According to HSE06-D3(BJ) on r2SCAN+rVV10 geometries, one H atom on suspended monolayer hexagonal BN with a 21.8° tilt boundary composed of pentagon and heptagon rings that has B–B bonds (landed from the upper face, relaxed defect lacking up-down symmetry) (remark: the gap may be that of the cell's other boundary) has a calculated HOMO–LUMO gap at the Γ point in a periodic sheet of 96 atoms of 2.19 eV.
At the HSE06-D3(BJ) on r2SCAN+rVV10 geometries level, one N2 molecule on free-standing monolayer 1H-MoS2 with two S vacancies, one in each face at the closest possible separation (physisorbed) (remark: the molecule can also react with the sheet) shows a calculated HOMO–LUMO gap at the Γ point in a periodic sheet of 79 atoms of 1.69 eV.